Simulation summary

Crystal, Symmetry, Case, Method, Net spin on the atom (in its Voronoi cell) [electrons], Net s spin on the atom (in its PAW sphere) [electrons], Net d spin on the atom (in its PAW sphere) [electrons]
monoclinic hafnium oxide, "P21/c, No. 14", "Ta_{Hf}-C_{O}, charge -2, spin 1/2, on the O site with 4 Hf at a mean 2.20 Å, about C1 symmetry, nucleus: Hf with 6 O at 2.06 to 2.27 Å and 1 C at 2.19 Å, 3.42 Å from the atom with the most spin", HSE06, 0.020, 0.001, 0.020